First-principles data

According to r2SCAN+rVV10, a Cl atom (bonded to Mo, and to Hf of the surface; Cl-Mo 2.60 Å, Cl-surface Hf 2.65 Å) of intact adsorbed MoOCl4 on bare monoclinic HfO2(-111) (coverage 0.76 per nm²) has a height above the adsorbate-free surface's top heavy atom of 1.3 Å.